compound  space group  system  theory  remark  result
atomic N overlayer on the Al-terminated (110) facet of Al₃Ti  -  5.7 N atoms/nm²  BEEF-vdW on rescaled rev-vdW-DF2 geometries  the same calculation in rev-vdW-DF2 missed its lab check on pure metals  reaction energy per N atom for NH₃(g) → N* + 3/2 H₂(g), negative if exothermic -0.30 eV
interstitial Ni in amorphous MgAl₂O₄  -  Fermi level at mid-gap  r2SCAN+rVV10 on r2SCAN geometries  not checked against measurements; a learned potential made the glass  most stable charge state 1 e
amorphous SiO2 with 1.4 free OH per nm²  -  etch step (*O)Si(OH)3 + H2O(g) + H2O(g) → *OH + H2O(g) + Si(OH)4(g) (H2O breaking the last Si-O back bond, with a second H2O as the proton's relay; once the site has reacted with 2 H2O), at the Si that starts bonded to O at 1.62, O at 1.63, O at 1.63 and O at 1.64 Å, whose 1.64 Å bond breaks, 1.45 nm² cell  HSE06-D3(BJ)//r2SCAN+rVV10 with a ωB97M-V cluster correction  not checked against measurements; one patch of a glass that a learned potential made; one site of one small amorphous model; the surface is metastable, as it has a lower form  total binding energy of the two coadsorbed reactants relative to the free molecules and surface (negative if bound) -2.23 eV; ΣE(isolated products) − ΣE(isolated reactants) 0.92 eV; final-state energy relative to the separated reactants (products still adsorbed) -0.70 eV; E(both gaseous products desorbed) − E(both adsorbed) 1.63 eV
Y,Ta-codoped polar orthorhombic HfO₂ (Pca2₁) with 6.25% Y and 6.25% Ta on the cation sites  -  (001) film at -2% biaxial strain, one quasi-random Hf28Y2Ta2O64 cell, uniform polarization reversal with oxygen crossing the cation planes, through Pbcm  r2SCAN+rVV10  this method missed its lab check; real films switch at far lower fields  intrinsic coercive field from the maximum slope of the switching path, forward 20.4 MV/cm; intrinsic E_c from the steepest slope of the path (backward) 20.9 MV/cm
Ir(111) with no preadsorbed species  -  band of the antisymmetric C-H stretch of CH2 bonded to C and Zn (mixed with the antisymmetric C-H stretch of CH3 bonded to C; one mode per cell) at the reacting site after the step ZnEt2 → ZnEt* + Et*, 1.0 nm² cell  r2SCAN+rVV10  not checked against measurements; noisy force constants; the product may have lower forms  infrared band strength per cell for out-of-plane polarisation 0.1 km/mol
CH₃NCCH₂* on Al/Cu-terminated η2-CuAl(001), Miller indices in the b < c < a setting  -  -  rev-vdW-DF2  -  adsorption zero-point energy difference, adsorbed minus free state 0.08 eV; sum of net atomic Bader charges over the adsorbate -1.58 e; work function shift on adsorption at 1 adsorbate per 1.23 nm² -0.18 eV; top harmonic vibrational frequency of the adsorbed species 3045 cm-1
4H-SiC(0001) with a monolayer of H (one on each outermost Si atom)  -  etch step (*C)2Si(OH)2 + H2O(g) + H2O(g) → (*C)Si(OH)3 + *CH + H2O(g) (H2O breaking the Si-C back bond, with a second H2O as the proton's relay; once the site has reacted with 1 H2O), 0.98 nm² cell  RPBE//r2SCAN+rVV10  r2SCAN+rVV10 missed its lab check on barriers; a higher saddle may lie on the way; on the hexagonally stacked one of this polytype's two terraces  activation barrier relative to the adsorbed reactants 3.19 eV; transition state energy E_TS referenced to the free reactants 2.76 eV; backward activation energy E_a,b (adsorbed products as reference) 2.98 eV
bare GeO₂(110) in the rutile structure  -  ordered monolayer of the thiol C4H10S (R-SH → RS* + H*, R = butyl, H* on a surface anion), 2.8 molecules per nm², 1 per cell  rev-vdW-DF2  this kind of calculation missed its lab check; sensitive to the slab's thickness; such changes were mostly too negative  work function change upon coating (vacuum level shift, no band bending) -1.75 eV
(112̄0) facet of α-AlF₃  -  ligand transfer F* + HI → I* + HF, which hands I to a top Al atom (originally bonded to 5 F), 1.39 nm² cell  HSE06-D3(BJ)//r2SCAN+rVV10  not checked against measurements  ΔE_ads before reaction (negative if bound) -0.62 eV; energy change of reaction, separated reactants to products after desorption 0.18 eV; E(adsorbed products) − E(separated reactants) -0.74 eV; E_des of the gaseous product 0.91 eV
amorphous mixed oxide of indium, gallium and zinc in the atomic proportions 3:1:1  -  Zn atom (with a share of the trapped electrons; neighbours O at 1.89, 1.98 and 2.27 Å; nearest metal Ga at 2.33 Å; 1.76 Å from the defect) at an O vacancy with one H 3.9 Å away (charge -1; as H on metal; the missing O was bonded to 2 In and 1 Zn; the metals nearest to the vacant site are Ga at 1.1 Å, Zn at 1.8 Å, Zn at 2.0 Å, In at 3.3 Å and Zn at 3.4 Å)  LAK on r2SCAN geometries  such values missed their lab check; a learned potential made the glass; it may ionize in a larger cell; metals trap two of the electrons, and in HSE06 such forms are almost never as stable as charge +1  ⁶⁷Zn quadrupolar coupling constant C_Q 36.0 MHz; η_Q 0.77
H-passivated Si(111)  -  reaction GeCl4(g) + H* → GeCl3* + HCl(g) (exchange with a surface group; the two bonds swap partners) at a surface Si atom, 1.15 nm² cell  r2SCAN+rVV10  not checked against measurements  activation barrier relative to the adsorbed state 2.22 eV; relative energy of the transition state (zero = separated reactants) 1.95 eV; energy barrier of the reverse surface reaction, from adsorbed products 2.31 eV; E_a,overall incl. desorption (largest energy increase from any state to a later one) 2.22 eV
rhombohedral perovskite LaAlO₃  -  F on the O site paired with a missing La atom, in its lowest form at each charge  HSE06  rough, as the host's stress is far from linear; not checked against measurements  Ω_rel at q = 0 0.1 Å³
P42/nmc tetragonal HfO₂ containing 3.12% barium and 3.12% tungsten on the metal sites  -  stress-free, one quasi-random Hf30BaWO64 cell  r2SCAN+rVV10  the tetragonal cell is distorted, and is tetragonal only on average  ECN(O) 3.2; d_mean(O), bond length 2.120 angstrom
reaction Ru(CH2CHCH2)2(cod)* → Ru(CH2CHCH2)(cod)* + CH2CHCH2* on Ru(0001) precovered with 10.1 H per nm²  -  1.59 nm² cell, cod: 1,5-cyclooctadiene  rev-vdW-DF2  the search may have missed a lower arrangement of the layer  d_TS(Ru-C), breaking bond 2.58 angstrom; transition-state imaginary-mode wavenumber with immobile slab atoms, sign dropped 75 cm-1; net Bader charge of the adsorbate at the transition state -0.09 e; zero-point energy contribution to the forward activation barrier -0.13 eV
bixbyite In₂O₃  -  Mo on the In site paired with the F interstitial, charge +1, spin 1/2, on the In site with 6 O at a mean 2.19 Å, about C1 symmetry, nucleus: F with 1 Mo at 2.07 Å, 2 In at 2.21 to 2.37 Å and 2 O at 2.30 to 2.36 Å, part of the defect, 2.07 Å from the atom with the most spin  DD-PBE0 on HSE06 geometries  -  isotropic ¹⁹F hyperfine coupling constant 8.12 MHz; anisotropic ¹⁹F hyperfine constant b (A∥ = a + 2b) 21.6 MHz; net unpaired spin inside the atomic Voronoi polyhedron 0.019 electrons
monoclinic ZrO2  P21/c  C on O's site next to Sr on Zr's site, charge -1, spin 1/2, on the O site with 3 Zr at a mean 2.09 Å, about C1 symmetry, nucleus: Zr with 7 O at 2.05 to 2.27 Å, 3.13 Å from the atom with the most spin  DD-PBE0 on HSE06 geometries  -  net unpaired spin inside the atomic Voronoi polyhedron 0.012 electrons